Task: estimate the HSE06-D3(BJ)//r²SCAN+rVV10 with a CCSD(T) cluster correction result for the etch step (*O)SiF3 + HCl(g) → *OH + SiClF3(g) (HCl breaking the last Si-O back bond; once the site has reacted with 3 HF) on adsorbate-free α-quartz SiO2(0001) terminated by siloxane bridges (supercell cross-section 1.44 nm²) (remark: r2SCAN+rVV10 missed its lab check on barriers).
Answer: activation barrier (from the adsorbed state) 1.64 eV, transition-state energy (relative to the separated reactants) 1.40 eV, reverse barrier (from the adsorbed products) 1.28 eV and overall barrier (largest rise from any state to a later one, desorption included) 1.64 eV